BaMg3Si4O12 in C2
functional: r2SCAN meta-GGA
volume: 11.5 Å³ per atom

ordered Sn0.25Ge0.5Si0.25 in I-42d, tetragonal
functional: r2SCAN meta-GGA
modulus of rigidity (G): 48.7 GPa
E-modulus: 118 GPa